Simulation summary

Formula	Case	Theory	Remark	Energy relative to the polar orthorhombic Pca2_1 film [meV per formula unit]
ZrO₂, tetragonal, S.G. P42/nmc	coherent with the (001) plane of the polar phase at -3% biaxial strain, in its own most stable orientation	HSE06 on r2SCAN+rVV10 geometries	the same calculation in r2SCAN+rVV10 missed its lab check	-6.6